[r2SCAN] near-interfacial P_Si defect with H incorporated in HfO2-on-Si(001), 0.4 Å into the Si from interface 1, the upper (001) face of Si against HfO2 (remark: one site in one model; includes a wider rearrangement of the stack; the passivant doesn't stay bonded at the defect; not checked against measurements): hydrogen binding energy (positive when bound, relative to the free atom) for a charge-conserving reaction at q = +1 = 0.99 eV, binding energy relative to an isolated H atom with the Fermi level at the Si valence band maximum (positive = bound) = 1.84 eV
[r2SCAN] substitutional B on the C site with added H near the SiO2/4H-SiC{0001} interface, 6.4 Å into the 4H-SiC from interface 1, the Si face, (0001), of 4H-SiC against SiO2 (remark: one site in one model; not checked against measurements): hydrogen binding energy (positive when bound, relative to the free atom) for a charge-conserving reaction at q = 0 = 2.56 eV, hydrogen binding energy (positive when bound, relative to the free atom) for a charge-conserving reaction at q = -1 = -0.08 eV, E_bind relative to an isolated H atom (Fermi energy at the 4H-SiC VBM, positive for exothermic binding) = 2.56 eV, energy cost of removing the bound H as a free atom with EF at mid-gap of 4H-SiC = 1.65 eV
[HSE06] an O vacancy with added H near the interface of amorphous ZrO2 on amorphous Al2O3, 0.1 Å into the amorphous Al2O3 from interface 1 (remark: one site in one model; the defect moves or rebonds away from this site; includes a wider rearrangement of the stack; not checked against measurements): hydrogen binding energy (positive when bound, relative to the free atom) for a charge-conserving reaction at q = +1 = 2.21 eV
[HSE06] V_O+H near the interface of Al2O3 and In-terminated InAs(001), 0.4 Å into the amorphous Al2O3 from interface 1, the upper cation-terminated (001) face of InAs against Al2O3 (remark: one site in one model; not checked against measurements): hydrogen binding energy (positive when bound, relative to the free atom) for a charge-conserving reaction at q = 0 = 2.13 eV
[HSE06] N_O-H complex near the a-Al2O3/a-InGaZnO4 interface, 0.2 Å into the amorphous InGaZnO4 from interface 1 (remark: one site in one model; includes a wider rearrangement of the stack; its depth differs with its charge; the passivant doesn't stay bonded at the defect; an unsure charge correction; not checked against measurements): energy required to remove the H atom to a free atom, with the Fermi level at the VBM of amorphous InGaZnO4 = 5.19 eV, binding energy with respect to atomic H (positive = exothermic binding) at EF = EV + Eg/2 of amorphous InGaZnO4 = 3.88 eV
[HISS] dangling Si bond with mixed Si2O back-bonding and added H, near the interface of Hf0.5Zr0.5O2/SiO2 on Si(001), 0.5 Å into the Si from interface 4, the lower (001) face of Si against SiO2 (remark: one site in one model; a lower structure may be missing; the same calculation in HSE06 missed its lab check): hydrogen binding energy (positive when bound, relative to the free atom) for a charge-conserving reaction at q = 0 = 3.70 eV, binding energy relative to an isolated H atom with the Fermi level at the Si valence band maximum (positive = bound) = 3.34 eV, binding energy Eb with respect to a free H atom (EF at Si mid-gap, Eb > 0 if bound) = 3.70 eV, energy required to remove H as a free atom with EF at the bottom of the Si conduction band = 3.70 eV
[HSE06] H-decorated V_O near the interface between SiO2 and the polar GaN surfaces, 5.8 Å into the amorphous SiO2 from interface 1, the Ga face, (0001), of GaN against SiO2 (remark: one site in one model; the passivant doesn't stay bonded at the defect; the defect moves or rebonds away from this site; not checked against measurements): binding energy relative to an isolated H atom (positive if bound) with the Fermi level at the valence band maximum of GaN = 4.94 eV, Eb vs. free H atom (EF = Ev + Eg/2 in GaN, > 0 if bound) = 3.33 eV
[r2SCAN] Hf on Zn's site with added H near the interface of amorphous Al2O3 on amorphous InGaZn4O7, 2.3 Å into the amorphous InGaZn4O7 from interface 1 (remark: one site in one model; its depth differs with its charge; not checked against measurements): energy required to remove the H atom to a free atom, with the Fermi level at the VBM of amorphous InGaZn4O7 = 3.82 eV, binding energy with respect to atomic H (positive = exothermic binding) at EF = EV + Eg/2 of amorphous InGaZn4O7 = 3.16 eV, binding energy of H relative to a free H atom (positive if bound), Fermi level at the CBM of amorphous InGaZn4O7 = 2.50 eV